In experiments on SnS (orthorhombic), the refractive index is 3.6 (single crystal, infrared, extrapolated to zero wavelength, excluding lattice and free-carrier parts, infrared reflection). DFT (LDA) gives TlI-type tin monosulfide an onset of strong absorption (10 per μm) of 1.263 eV, a reflectance at 589 nm of 56.35 %, a refractive index at 589 nm of 5.319, an extinction coefficient at 589 nm of 2.968, a refractive index at 193 nm of 1.045 and an extinction coefficient at 193 nm of 2.041.